Calculated properties

[r2SCAN+rVV10] triclinic C15H15N3O5Zn (space group P-1, #2): electron mass (at 4° from b) = 18 m_e, electron mass (at 9° from a) = 27 m_e
[r2SCAN+rVV10] monoclinic Ac2Cs2S6U (space group C2/m, #12): effective density of valence states at 300 K = 5e+20 per cm³, distance to the next valence band of its spin = 0.08 eV, distance to the valence top of the other spin = 1.50 eV
[r2SCAN+rVV10] Sn2Sb2Te5 (space group P-3m1): electrons per atom (filled shells, Sn 5s) = 1.9, band centre from the valence band top (filled shells, Sn 5s) = -6.41 eV, electrons per atom (filled shells, Sn 5p) = 2.0, electrons per atom (filled shells, Sb 5s) = 1.9, band centre from the valence band top (filled shells, Sb 5s) = -9.29 eV, electrons per atom (filled shells, Sb 5p) = 2.8
[r2SCAN shifted to the HSE06 gap] monoclinic CuF4K (space group P2_1/c, #14): refractive index at long wavelengths = 1.74, electronic permittivity = 3.02, refractive index at 589 nm = 1.85, birefringence at long wavelengths = 0.192, birefringence at 589 nm = 0.313, Abbe number = 7.8